With r2SCAN, we obtain for the (10-11) face of ZnBa3O4 (R-3c, rhombohedral) (half a plane of O termination above Ba) an E_surf of 0.90 J m⁻².
Calculations on the (10-14) face of ZrSrP2 (R-3m, rhombohedral) (P termination above SrZr) with r2SCAN yield an E_surf of 0.62 J m⁻².
With r2SCAN, we obtain for the (111) face of TlMoO6P (Fddd, orthorhombic) (O termination above O and TlO) an E_surf of 0.33 J m⁻².
Calculations on the (010) face of beta-VAgO3 (Cm, monoclinic) (VAgO3 termination above VAgO3) with r2SCAN yield an E_surf of 0.66 J m⁻².
With r2SCAN, we obtain for the (010) face of MoW (Cmmm, orthorhombic) (MoW termination above MoW) an E_surf of 3.27 J m⁻².
With r2SCAN, we obtain for the (001) face of NdPS (Pnma, orthorhombic) (S termination above S and Nd) an E_surf of 0.53 J m⁻².
With r2SCAN, we obtain for the (001) face of Al2Zn2Ca (I4/mmm, tetragonal) (half a plane of Ca termination above Zn) an E_surf of 1.37 J m⁻².
With r2SCAN, we obtain for the (0001) face of LuNaS2 (R-3m, rhombohedral) (half a plane of Na termination above S) an E_surf of 0.62 J m⁻².
Calculations on the (0001) surface of BaSrFe4O8 (P-31m) (ending in half a plane of BaO2 over 2 Fe) with r2SCAN+U yield an E_surf of 1.26 J m⁻².
Calculations on the (110) surface of ZnMnSiO4 (Cmcm) (ending in half a plane of Mn over 3 O) with r2SCAN+U yield an E_surf of 1.03 J m⁻².
With r2SCAN, we obtain for the (001) face of Ti2CaF10 (C2, monoclinic) (half a plane of F termination above F and TiF) an E_surf of 0.17 J m⁻².
Calculations on the (101) face of TaBaRbS4 (Pnma, orthorhombic) (2 S termination above Rb) with r2SCAN+rVV10 yield an E_surf of 0.37 J m⁻².
With r2SCAN+rVV10, we obtain for the (510) surface of IrF5 (C2/c) (ending in F over half a plane of F, half a plane of F, F, 2 Ir and 4 F) an E_surf of 0.18 J m⁻².
Calculations on the (100) face of Pr3NS3 (Pnma, orthorhombic) (S termination above Pr) with r2SCAN yield an E_surf of 0.48 J m⁻².
With r2SCAN+rVV10, we obtain for the (201) face of Bi2SrO4 (C2/m, monoclinic) (Bi termination above O) an E_surf of 0.43 J m⁻².
Experiment gives SiO2 (amorphous) a mean surface energy of 0.26 J/m² (siloxane (Si-O-Si) surface). With r2SCAN, we obtain for the (001) face of SiO2 (P-1, triclinic) (O termination above Si) an E_surf of 1.30 J m⁻².